When Lu-doped wurtzite Al$_{0.67}$Sc$_{0.33}$N with Lu on 4.17% of cation sites (zero stress, single Al$_{30}$Sc$_{16}$Lu$_2$N$_{48}$ SQS, monodomain state) is calculated with DFT (PBEsol) (remark: not checked against measurements), the piezoelectric constant e33 is 2.83 C/m², the piezoelectric constant e31 is -0.79 C/m², the piezoelectric constant e15 is -0.23 C/m² and the piezoelectric constant e31,f of a clamped film is -2.99 C/m². We ran r2SCAN with HSE06 band edges on hydrogen in an interstitial position in FeSi-type RuSi [P2$_1$3] (under the most favourable growth conditions for the dopant, Δμ_H = -0.71 eV relative to the elemental phase) (remark: an unsure finite-size correction; not checked against measurements) and found that its formation energy with Fermi level at valence band top (charge +1) is 1.08 eV and its formation energy with Fermi level in mid gap is 1.45 eV. We ran RPBE//rev-vdW-DF2 on dissociation of adsorbed cyclo[CCH(O)CH$_2$CH$_2$CHCH] into cyclo[CCH(O)CH$_2$CHCHCH]* and H* on Ru(10-11) (remark: not checked against measurements) and found that its reaction energy (each species adsorbed separately) is -0.32 eV. When monoclinic (P21/c) ZrO2 with Y on 12.5% of the cation sites and compensating vacancies on 3.12% of the O sites, with the dopants clustered on neighbouring sites (stress-free, Zr28Y4O62 cell) is calculated with HSE06 on r2SCAN+rVV10 geometries (remark: not checked against measurements; the polar phase is strongly distorted), the energy relative to the polar Pca21 phase is -45.7 meV per formula unit. We ran ωB97M-V//ωB97X-D3(BJ) on the gas-phase dissociation RuCpH(CO) → RuCp(CO) + H (remark: not checked against measurements) and found that its bond dissociation energy at 0 K is 2.98 eV. When ZnO, layered hexagonal, buckling suppressed by constraint, cation-site dopants Na (16.7%) and Al (16.7%) (fully relaxed, single Zn$_{32}$Na$_8$Al$_8$O$_{48}$ SQS) is calculated with DFT-LDA (remark: not checked against measurements), the energy relative to the wurtzite phase is 62.6 meV per formula unit. When fluorinated m-ZrO$_2$(001), 7.5 bridging F nm⁻², after an uptake of 1.9 HF nm⁻² (1.07 nm² supercell) is calculated with r2SCAN+rVV10, the number of broken back bonds in the cell is 0.0. When one H2O molecule in organosilicate glass (SiCOH) with CH2 as a quarter of its bridges (modelled as Si32C16O48H32) is calculated with r2SCAN on r2SCAN+rVV10 geometries (remark: not checked against measurements; the glass is a bond-switching model), the barrier to permeation (highest point of the easiest path through the glass, relative to the free gas, median over 5 cells) is 0.19 eV and the barrier to diffusion (highest point of the easiest path through the glass, relative to the lowest site, median over 5 cells) is 0.54 eV. When the Σ85 (760)[001] symmetric tilt grain boundary in fcc Al is calculated with r2SCAN meta-GGA (remark: not checked against measurements; may depend on the cell's size), the work of separation to the crystal's plain, relaxed faces is 1.88 J/m². When amorphous indium gallium zinc oxide (In:Ga:Zn = 4:1:1 in atomic ratio) with interstitial hydrogen (174-atom supercell, sample 7) is calculated with HISS + transition-state theory with r2SCAN prefactors (remark: a learned potential made the glass; the activation energy is too high, to judge by measurements; corrected for the glass's own relaxation), the log10 of the defect's diffusivity in cm²/s (charge +1, at 100 °C) is -16.5, the log10 of the defect's diffusivity in cm²/s (charge +1, at 200 °C) is -13.3, the log10 of the defect's diffusivity in cm²/s (charge +1, at 300 °C) is -11.1 and the log10 of the defect's diffusivity in cm²/s (charge +1, at 400 °C) is -9.6. When arsenic in an interstitial position in ordered Hf$_{0.5}$Zr$_{0.5}$O$_2$ [P2$_1$] (ordered compound, μ$_i$ set to the pure elements) is calculated with HSE06 hybrid DFT (remark: a lower state may be missing; an unsure finite-size correction; not checked against measurements), the formation energy with Fermi level at valence band top (charge +5) is -6.76 eV. We ran r2SCAN+rVV10 on dicarbonyl(cyclopentadienyl)cobalt adsorbed on a full inhibitor layer of bis(dimethylamino)dimethylsilane (bound by SiMe2(NMe2)2 + H* → SiC4H12N* + C2H7N; 0.7 per nm²) on methyl-functionalized amorphous SiO$_2$ (model of SiOCH) with 2.8 Si-CH$_3$/nm² and 1.4 OH/nm² (surface cell area 1.45 nm²) (remark: one patch of a glass that a learned potential made; the slab may have a lower form) and found that its shortest distance from the molecule's H to the surface's O is 2.38 Å, its height of the precursor's Co above the undisturbed layer's top heavy atom is 0.1 Å and its net Bader charge of the adsorbed molecule is 0.00 e.